Calculated properties

When triclinic BaSrCeHfO6 in No. 2 is calculated with derived from the RPA on formation and cohesion (on r²SCAN's orbitals), the formation energy per O atom by the RPA is -5.84 eV.